First-principles data

Compound & Case & Theory & Remark & Result \\
\hline
the reaction Ir(acac)(CO)2* → Ir(acac)(CO)* + CO* on Ir(111) precovered with 11.2 Al per nm² & 1.61 nm² cell, acac: acetylacetonate & harmonic transition-state theory on rev-vdW-DF2 & this method missed its lab check on clean surfaces' barriers; the surface itself rearranges; a bond is so stretched that an adsorbate may be little more than its pieces; the layer rearranges into a higher form than its reference, and a lower one may exist; it may split as it lands; the search may have missed a lower arrangement of the layer; a lower path, on which other bonds change too, may exist; DFT didn't follow the whole path; may be too fast, as any rise to the separated fragments isn't counted & log10(k$_{1}$/s⁻¹), forward step, T = 200 °C 5.8; log10(k$_{1}$/s⁻¹), forward step, T = 300 °C 7.1; log10(k$_{1}$/s⁻¹), forward step, T = 400 °C 7.9 \\
reaction Rh(acac)(cod)* → Rh(cyclo[CH2CH2CHCHCH2CHCHCH])(acac)* + H* on Rh(211) precovered with 4.5 Si per nm² & 1.78 nm² cell, acac: acetylacetonate, cod: 1,5-cyclooctadiene & harmonic transition-state theory on optB88-vdW//rev-vdW-DF2 & the same calculation in rev-vdW-DF2 missed its lab check on clean surfaces' barriers; may be too fast, as any rise to the separated fragments isn't counted & log10(k$_{1}$/s⁻¹), forward step, T = 200 °C 3.1; log10(k$_{1}$/s⁻¹), forward step, T = 300 °C 4.8; log10(k$_{1}$/s⁻¹), forward step, T = 400 °C 6.0; base-10 logarithm of the reactive sticking coefficient at 300 °C 0.0 \\
decomposition of adsorbed Ru(CO)$_{4}$ to adsorbed Ru(CO)$_{3}$ and adsorbed CO on Ru(0001) with 7.9 preadsorbed O atoms per nm² & 1.02 nm² cell & harmonic transition-state theory on r²SCAN+rVV10//rev-vdW-DF2 & the same calculation in rev-vdW-DF2 missed its lab check on clean surfaces' barriers; a ligand is bound by another atom than usual & log10(k$_{1}$/s⁻¹), forward step, T = 200 °C 10.5; log10(k$_{1}$/s⁻¹), forward step, T = 300 °C 10.9; log10(k$_{1}$/s⁻¹), forward step, T = 400 °C 11.2 \\
the reaction Mo(CH2CHCH2)Cp(CO)2* → MoCp(CO)2* + CH2CHCH2* on Mo(321) precovered with 10.8 H per nm² & 1.67 nm² cell & harmonic transition-state theory on rev-vdW-DF2 & this method missed its lab check on clean surfaces' barriers; an adsorbate's ring lies on the surface, and has nearly left its metal; may be too fast, as any rise to the separated fragments isn't counted & log10(k$_{1}$/s⁻¹), forward step, T = 200 °C 5.6; log10(k$_{1}$/s⁻¹), forward step, T = 300 °C 7.1; log10(k$_{1}$/s⁻¹), forward step, T = 400 °C 8.1 \\